First-principles data

Co<sub>2</sub>HfSi<sub>2</sub> [I4/mmm], Ca incorporated on the Hf sublattice, 1 out of 5
functional: PBEsol
ΔE<sub>sub</sub>: 1.00 eV

AgC4N3 [Ima2], Au substituting for Ag, 1 in 6
functional: rVV10
ΔE<sub>sub</sub>: 0.58 eV

Zr<sub>4</sub>NbC<sub>4</sub> [I4/m], Ti incorporated on the Zr sublattice, 1 out of 16
functional: r2SCAN
ΔE<sub>sub</sub>: 0.30 eV

InGaAl2N4 [I-42m], Mg substituting for Al, 1 in 8
functional: AM05
remark: doubtful: it includes the strain energy of another functional's geometry
ΔE<sub>sub</sub>: 2.97 eV

PtPd<sub>2</sub>Ni<sub>9</sub> [P4/mmm], Ga incorporated on the Pt sublattice, 1 out of 4
functional: PBEsol
ΔE<sub>sub</sub>: -0.90 eV

orthorhombic BeSiN2 [Pna21], As substituting for N (site 2 of 2), 1 in 32
functional: HSE06
ΔE<sub>sub</sub>: 6.61 eV

Mo<sub>2</sub>GaC MAX phase [P6<sub>3</sub>/mmc], Cl incorporated on the C sublattice, 1 out of 8
functional: BEEF-vdW
remark: doubtful: it includes the strain energy of another functional's geometry
ΔE<sub>sub</sub>: 3.22 eV

Nb<sub>2</sub>CN [Cmc2<sub>1</sub>], B incorporated on the N sublattice, 1 out of 8
functional: r²SCAN-L
remark: doubtful: it includes the strain energy of another functional's geometry
ΔE<sub>sub</sub>: 3.55 eV

La<sub>2</sub>Pd<sub>4</sub>AuSb<sub>3</sub> [C222], Bi incorporated on the Sb sublattice (4-fold site), 1 out of 9
functional: r²SCAN+SOC
remark: doubtful: it includes the strain energy of another functional's geometry
ΔE<sub>sub</sub>: 0.71 eV

KLi<sub>2</sub>SbSe<sub>4</sub> [I-42m], Br incorporated on the Se sublattice, 1 out of 16
functional: PBEsol
ΔE<sub>sub</sub>: -0.46 eV

ordered Cs<sub>0.4</sub>Li<sub>0.6</sub>Br [C2/m], Se incorporated on the Br sublattice (4-fold site), 1 out of 15
functional: HSE06
ΔE<sub>sub</sub>: 2.61 eV

Sc<sub>3</sub>RuGa<sub>3</sub>Ge<sub>2</sub> [P31m], Lu incorporated on the Sc sublattice, 1 out of 9
functional: HSE06
ΔE<sub>sub</sub>: 0.05 eV